Computed values

Crystal & Symmetry & Case & Functional & Remark & Result \\
\hline
Zr$_{2}$TiS$_{6}$ (zirconium titanium sulfide) & - & $\mathrm{V_{Zr}}$[0] center in a sheet, supercell of 27 atoms & MGGAC & doubtful & ionization potential (IP) 7.1 eV \\
In6AlAs2Sb5 & Cm & neutral In-on-Sb antisite (site 1 of 5), 42-atom cell & MS-B86bl & doubtful & net magnetic moment of the simulation cell (spin only) 0.307 μ_B; highest spin moment of any atom 0.040 μ_B \\